Computed values

CuPt-ordered GaAlAs2 in R3m, rhombohedral, (11-20) surface plane, 8.0 Å thick layer; PBE; electron affinity: 4.12 eV
MnFe2Co in P4mm, (110) surface, 8.0 Å film; rev-vdW-DF2; magnetic moment: 2.19 μB/atom